Calculated properties

NF3 in P-3, no. 147 by the Bethe-Salpeter equation for an X-ray absorption spectrum (on r2SCAN's bands) -> BSE absorption cross-section at the first F K-edge peak 4.80 Mb